Q: What does r2SCAN give for the V(N)⁰ defect (next to 3 Hf and 3 Nb) in ordered Hf0.75Zr0.25NbN2 (space group P-6m2) (32-atom cell, from the pure elements) (remark: doubtful)?
A: The defect formation energy is 3.20 eV.